Computed values

MgCrAs2 (I-42d) by DFT-PBE → net spin moment 0.50 μB per atom
hexagonal B₄GdNb (P6/mmm) by DFT-r2SCAN → net spin moment 1.17 μB per atom
RbAlTiO4 (Imm2) by DFT-r2SCAN → net spin moment 0.00 μB per atom
monoclinic Cl₆KMn₂ (Pc) by DFT-r2SCAN → net spin moment 1.00 μB per atom
cubic FeMn₂Si (F-43m) by DFT-r2SCAN → net spin moment 0.50 μB per atom
tetragonal CsO₄OsSr (P4/nmm) by DFT-r2SCAN → net spin moment 0.00 μB per atom
Eu3Pb (Pm-3m) by DFT-r2SCAN → net spin moment 5.46 μB per atom
Cu2CoI4 (I-42m) by DFT-HSE06 → net spin moment 0.00 μB per atom
rock-salt AgCl by r2SCAN+rVV10 → net spin moment 0.00 μB per atom
orthorhombic CrPt₂Rb₂S₄ (Fmmm) by r2SCAN+rVV10 → net spin moment 0.00 μB per atom
orthorhombic Cl₅CsMnPd (Imma) by DFT-PBE → net spin moment 0.00 μB per atom
tetragonal AsIrMg (P4/nmm) by DFT-r2SCAN → net spin moment 0.00 μB per atom
rhombohedral AlBiF₆ (R-3m) by DFT-r2SCAN → net spin moment 0.00 μB per atom
cubic CaLiP₇ (P2₁3) by r2SCANh → net spin moment 0.00 μB per atom
tetragonal CuF₄K₂ (I4/mmm) by DFT-r2SCAN (remark: the magnetic order is undecided) → net spin moment 0.14 μB per atom
tetragonal Ir₅PV (P4/mmm) by DFT-r2SCAN → net spin moment 0.00 μB per atom